Computed values

## bismuth aluminum telluride (BiAl3Te6) (P1)
r²SCAN+rVV10 results
density: 5.34 g/cm³
energy above competing phases: 29 meV/atom
cohesive energy: 3.31 eV/atom

## Mn5CP2 (Pbam), no spin
r²SCAN+rVV10 results
density: 7.33 g/cm³
cohesive energy: 4.12 eV/atom
states at Fermi level: 0.762 per eV per atom

## ruthenium trioxide (RuO3) (Imma)
r²SCAN+rVV10 results
density: 4.72 g/cm³
cohesive energy: 4.68 eV/atom

## BiSiSe3 (R-3)
r²SCAN+rVV10 results
density: 5.75 g/cm³
energy above competing phases: -29 meV/atom
cohesive energy: 3.57 eV/atom